Simulation summary

La2NCl in R-3m by r2SCAN → g(E_F) 0.26 per eV per atom
YMg2Rh2 in P4/mbm by r2SCAN → absorptive part ε_2 of the interband dielectric function averaged from 800 to 2500 nm 29
CuCoF4 in I4/mcm by r2SCAN+U (remark: elastically unstable) → density ρ 5.21 g cm⁻³
Cs2EuF6 in P-3m1 by r2SCAN → n-type DOS effective mass 8.9 m_e, N_c at 300 K 6.7e+20 cm⁻³, energy separation to the next conduction band of the same spin 0.10 eV, energy of the opposite-spin conduction band minimum above the CBM 3.67 eV, effective hole mass 19 m_e, hole DOS mass m_dh 13 m_e
Y4CPSe2 in P2/m by r2SCAN → heat of formation -1.71 eV atom⁻¹
GaNb2F11 in Ibam by r2SCAN → electron effective mass along the a axis 2.4 m_e, effective electron mass in the b direction 3.2 m_e, effective electron mass in the c direction 41 m_e
Li2AgUCl8 in P-1 by r2SCAN+U → principal component of the electric field gradient at the lithium site 0.097 ×10²¹ V/m², η_Q(Li) 0.58, magnitude of C_Q(Li) 0.094 MHz, position of the highest-frequency peak in the lithium NQR spectrum 0.049 MHz, principal component of the electric field gradient at the silver site -14.5 ×10²¹ V/m², η_Q(Ag) 0.35
Y2Ru5InSi2 in P4/mbm by r2SCAN → dip position in the reflection spectrum 620 nm, dip reflectance 42 %
La3Ni2Ru in P4/mmm by r2SCAN → unscreened intraband plasma energy 3.87 eV, minimum Drude plasma frequency over polarization directions 3.69 eV, lowest plasmon energy ħω_pl 11.20 eV, −Re(ε)/Im(ε) at a wavelength of 633 nm 0.07, α_s (opaque sample) 41 %, visible light transmittance of a 10 nm film 22 %
TlMnFeCl6 in P312 by HSE06 → calculated lowest direct bandgap 2.05 eV, bandgap calculated with spin–orbit coupling (SOC) 1.95 eV
Hf2Cr2Si2C in C2/m by r2SCAN → principal component of the electric field gradient at the hafnium site 4.86 ×10²¹ V/m², η_Q(Hf) 0.99, magnitude of C_Q(Hf) 396 MHz, position of the highest-frequency peak in the hafnium NQR spectrum 75.9 MHz, principal component of the electric field gradient at the chromium site -3.97 ×10²¹ V/m², η_Q(Cr) 0.89
ScZr3 in Imm2 by r2SCAN → elastic tensor component C44 43.0 GPa, elastic tensor component C55 49.1 GPa, elastic tensor component C66 41.4 GPa